Ir1 Mn1 Ni1 V1 in Pmmm, No. 47 by DFT (r2SCAN) (remark: doubtful) → average DOS within approximately ±0.4 eV of the Fermi level 0.779 states/eV per atom, spin polarization near the Fermi level -34.44 %, maximum site-projected spin moment 3.413 Bohr magnetons
K4W2OCl10 in I4/mmm, neutral K vacancy (10-fold site), 34-atom cell by DFT (PBEsol) → average DOS within approximately ±0.4 eV of the Fermi level 0.615 states/eV per atom
Al2 Cu3 Ti5 in P3m1, No. 156, neutral Al-on-Cu antisite defect (site 3 of 3), 40-atom cell by hybrid DFT (HSE06) → average DOS within approximately ±0.4 eV of the Fermi level 0.533 states/eV per atom
As2 C3 Hf8 N3 in P-3m1, No. 164 by DFT (PBEsol) → average DOS within approximately ±0.4 eV of the Fermi level 0.268 states/eV per atom